DFT results

We ran transition-state theory on r²SCAN+rVV10 on the reaction O-Co(C5H5)* + H2O2 → O-Co(OOH)* + CpH (co-reactant's ligand exchange; following O-H* + CoCp2 → O-Co(C5H5)* + CpH; the grafted Co is bonded to one O and one OH of the surface) on α-cristobalite SiO2(101) with 4.9 single silanols per nm² (1.63 nm² cell) (remark: this method missed its lab check on barriers; a lower path may exist; a spin crossing wasn't calculated; the products lie above the transition state; the reference surface isn't in its lowest form; the reference surface relaxed to a lower form; the surface rearranged as it relaxed) and found that its log10 k$_{ads}$→TS (k in s⁻¹) at 300 °C is 7.2 and its log10 k$_{ads}$→TS (k in s⁻¹) at 400 °C is 8.2.

We ran transition-state theory on r²SCAN+rVV10 on the reaction N-WF3(NH2)2* + NH3 → N-WF2(NH2)3* + HF (co-reactant's ligand exchange; following N-H* + WF6 → N-WF5* + HF and then N-WF5* + NH3 → N-WF4(NH2)* + HF and then N-WF4(NH2)* + NH3 → N-WF3(NH2)2* + HF; the grafted W is bonded to one N of the surface; one surface proton has also moved) on β-Si$_{3}$N$_{4}$(0001) surface with 6.0 NH$_{2}$/nm² and 6.0 NH/nm² (in-plane supercell area of 1.50 nm²) (remark: this method missed its lab check on barriers; a higher saddle may lie on the way; other bonds change too; the products lie above the transition state) and found that its log10 surface reaction rate constant (s⁻¹, from the adsorbed state, 100 °C) is 2.5, its log10 surface reaction rate constant (s⁻¹, from the adsorbed state, 200 °C) is 5.1, its log10 surface reaction rate constant (s⁻¹, from the adsorbed state, 300 °C) is 6.9 and its log10 surface reaction rate constant (s⁻¹, from the adsorbed state, 400 °C) is 8.1.

When the reaction Si(SiH3)4(g) → Si(SiH3)3* + SiH3* (dissociative adsorption) at the two atoms of one dimer (bare Ge and bare Ge) on otherwise H-passivated Ge(001)-2×1 surface (A = 2.56 nm² per surface cell) is calculated with transition-state theory on r²SCAN+rVV10 (remark: this method missed its lab check on barriers; a lower path may exist), the log10 k$_{ads}$→TS (k in s⁻¹) at 300 °C is 4.9, the log10 k$_{ads}$→TS (k in s⁻¹) at 400 °C is 6.0 and the log10 k$_{ads}$→TS (k in s⁻¹) at 500 °C is 6.8.